| crystal | space group | case | method | remark | result |
|---|---|---|---|---|---|
| 2H-WSSe | P63mc | sheet, 2 layers | AM05 | doubtful | IP 5.62 eV |
| Ga4AlAs5 | R3m | - | optB88-vdW | doubtful: the gap is so narrow that the bands may be inverted | hole effective mass (harmonic mean over directions) 0.051 mₑ |
| TiTlKF6 | P3m1, No. 156 | - | DFT (PBE) | - | longitudinal acoustic velocity (polycrystalline average) 2.798 km/s; transverse acoustic velocity vT in polycrystalline form 1.289 km/s; Debye temperature (elastic) 169.6 K |
| TiSi2 | - | (001) thin film, ca. 11 Å thick, outermost titanium exchanged for tantalum | DFT (PBEsol) | - | workfunction 4.25 eV |
| Ni2Al3 (10-11) surface | R-3m, No. 166 | 9.5 Å thin film | DFT (PBEsol) | - | mean nearest-neighbour (NN) spacing 2.386 Å; separation of the film's two opposite outermost atomic planes 8.296 Å; shortest interatomic distance d_min 2.314 Å |
| Mo3WS3Se5 | P3m1, No. 156 | neutral selenium on the molybdenum site (SeMo) (site 1 of 3), supercell of 36 atoms | PBE+D3(BJ) | - | mean outward NN displacement Δr around the defect 0.135 Å; greatest distance moved by any host atom 0.202 Å |
| MnCoPd2 | Pmmm | (110) surface, 4.4 Å film | DFT (PBE) | - | workfunction 4.75 eV |
| tetragonal PdS | - | - | BLYP | - | calculated gap between the highest occupied and lowest unoccupied levels 0.000 eV |